First-principles data

orthorhombic SrSnO3 [Pnma] was studied in an optimally tuned hybrid (PBE-based), where its tuned share of exact exchange at short range equals 25.3 % and its spread of the Wannier function that it's tuned on equals 1.14 Å².
Cu2AlBSe4 [I-4] was studied in an optimally tuned hybrid (PBE-based), where its tuned share of exact exchange at short range equals 26.2 % and its spread of the Wannier function that it's tuned on equals 3.66 Å².
Within an optimally tuned hybrid (PBE-based), Ca4ZrN4 [P-1] is found to have a tuned share of exact exchange at short range of 13.8 % and a spread of the Wannier function that it's tuned on of 2.12 Å².
Within an optimally tuned hybrid (PBE-based), Zn3Zr2O7 [Cmc21] is found to have a tuned share of exact exchange at short range of 24.8 % and a spread of the Wannier function that it's tuned on of 1.08 Å².